InGa2AlP4 (P3m1, No. 156), lead at the indium position (Pb_In), 1 out of 4 | GGA-PBEsol | substitutional energy 1.63 eV
Heusler Ni2CuSb, (110) surface, d_slab = 10.4 Å | HSE12s+SOC | density of states N(E) averaged over approximately E_F ± 0.2 eV 0.354 states/eV per atom
VFe2Pt2, (001) film, about 8 Å thick ({110} on the underlying tetragonal axes), with Pd for the outermost Pt | r2SCAN meta-GGA (remark: doubtful) | work function 4.27 eV
PdSnS (P213), neutral S vacancy, 24-atom cell, from the pure elements | MACE-MPA-0+D3(BJ) (machine-learned potential) | formation enthalpy 2.19 eV
Hf4TiN5 (I4/m) | SevenNet-l3i5 (machine-learned potential) | minimum optical phonon frequency ω_min at the Γ point (imaginary modes negative) 115.7 cm^-1
FeIr2Ni (I-4m2, No. 119) | HSE06 hybrid DFT | net spin moment 1.09 Bohr magnetons per atom
ScZrRuCo (F-43m, No. 216), (110) surface, d_slab = 11.2 Å | HSE06 hybrid DFT | density of states N(E) averaged over approximately E_F ± 0.2 eV 0.514 states/eV per atom
NbCoSi (P4/nmm, No. 129) | GGA-PBEsol | volume 13.2 Å3/atom
GeGaSbSe (P3m1, No. 156), free-standing 2D crystal, 1L nanosheet | rVV10 | formation energy per atom -0.13 eV atom⁻¹
Nb2Mn3Si (P63/mmc) | PET-OMat-S (machine-learned potential) | formation energy per atom -0.43 eV atom⁻¹
Pd8Sn (I4/mmm, No. 139) | DFT-LDA | density of states N(E) averaged over approximately E_F ± 0.2 eV 1.094 states/eV per atom
BaRhBiO6 (P312, No. 149) | HSE06 hybrid DFT | net spin moment 0.22 Bohr magnetons per atom
Ir3Rh5Co8 (P3m1, No. 156) | PET-OMat-S (machine-learned potential) | Voigt–Reuss–Hill shear modulus 123.5 GPa | E_Hill 308.1 GPa | elastic stiffness coefficient c11 399.9 GPa | elastic stiffness coefficient c12 128.8 GPa | elastic stiffness coefficient c13 98.25 GPa | elastic stiffness coefficient c33 385.2 GPa
Rh5Pt4 (I4/mmm, No. 139), (001) surface, d_slab = 7.7 Å | PET-OMat-S (machine-learned potential) | surface energy γ 2.20 J/m2
Fe3B2 (P4/mbm), (101) surface, 3.8 Å film | GGA-PBEsol | mean NN distance 1.953 Å | film thickness t from the outermost nuclear positions 3.020 Å | shortest interatomic distance 1.749 Å
LiNbO3-type ZnTiO3 (R3c), Ge substituting for Zn, 1 in 8 | r2SCAN meta-GGA | lattice parameter along the a axis 5.135 Å | c lattice constant 13.70 Å | ⟨d_NN⟩ (dopant site, 6-fold coordination) 2.215 Å | volume change per atom 1.252 %
SrMg2Rh2 (I4/mmm), Ca substituting for Mg, 25% Ca | GGA-PBEsol | density of states N(E) averaged over approximately E_F ± 0.4 eV 0.605 states/eV per atom
InAl4P4As (Imm2, No. 44), neutral aluminum vacancy defect (v_Al) (site 2 of 4), 30-atom supercell, elemental reference states | TM (remark: doubtful: it includes the strain energy of another functional's geometry) | formation enthalpy 4.32 eV
LaPbO (P4/nmm, No. 129) | GGA-PBEsol | theoretical band gap 0.00 eV
Y2IrPdC (P4/mmm), neutral Pd vacancy, 40-atom cell | OFR2 | density of states N(E) averaged over approximately E_F ± 0.4 eV 0.422 states/eV per atom
Sc4Pt2PdAg (R-3m), neutral Ag vacancy, 32-atom cell, from the pure elements | r2SCAN+D3(BJ)-ATM | formation enthalpy 0.51 eV
Ba2PdPH (P2_1/m, No. 11), (010) surface, d_slab = 8.8 Å | HSE06 hybrid DFT | theoretical minimum direct band gap 1.618 eV
TaGeSb (P4/nmm, No. 129), (100) surface, d_slab = 5.6 Å | HISS+SOC | work function 4.77 eV
ZrAu2 (I4/mmm), (110) surface, 12.5 Å film | GGA-PBEsol | work function 4.45 eV
AgAlGeO4 (I-4, No. 82), zinc at the aluminum position (Zn_Al), 1 out of 5 | r2SCAN meta-GGA | substitutional energy 5.89 eV
SnPbGe6Se6Te2 (Pm) | MACE-MPA-0 (machine-learned potential) | formation energy per atom -0.25 eV atom⁻¹
TiV2WN2 (Imm2, No. 44), (100) surface, d_slab = 3.9 Å | SCAN+rVV10 | density of states N(E) averaged over approximately E_F ± 0.2 eV 0.555 states/eV per atom
Cd3Zn2S2Se3 (R3m, No. 160), (11-20) surface, d_slab = 4.1 Å | HSEsol | IP 6.54 eV
Mn3B4 (Immm, No. 71), (100) surface, d_slab = 5.8 Å | r2SCAN meta-GGA | net spin moment 1.26 Bohr magnetons per atom
Ti2RuNiBi2 (I-42d) | r2SCAN meta-GGA | theoretical band gap 0.41 eV
Nb5Mo4 (P-3m1, No. 164) | DFT-LDA (remark: doubtful: it includes the strain energy of another functional's geometry) | formation energy per atom -0.11 eV atom⁻¹
Sc4CN (C2/m, No. 12) | HSE06 hybrid DFT | theoretical band gap 0.00 eV